Computed values

Calculations on Ta2Nb2Co4Si3Ge in I-42m with r²SCAN yield a theoretical bandgap energy of 1.2 eV.
Calculations on Na2SrPbCl6 in R3 with rev-vdW-DF2 yield a CBM effective mass of 1.16 m0.
Calculations on A15 Ti$_3$Pt (-2% biaxial strain in the (111) plane) with LDA yield an average DOS within approximately ±0.2 eV of the Fermi level of 1.134 states/eV per atom, a total energy per atom referenced to zero strain of 10.18 meV atom⁻¹ and a half-trace of the in-plane stress tensor (compression negative) of -5.662 GPa.
Calculations on monoclinic Rb$_2$LaYO$_4$ in #10 with CAM-B3LYP yield a modulus of rigidity (Hill average) of 43.39 GPa, a VRH-averaged elastic modulus E of 110.0 GPa, a maximum phonon frequency at Γ (simulation cell) of 494.3 1/cm, a Poisson's ratio (Voigt–Reuss–Hill average) of 0.268, a polycrystalline longitudinal elastic wave velocity v$_l$ of 5.140 km/s and an aggregate shear-wave velocity V$_S$ of 2.896 km/s.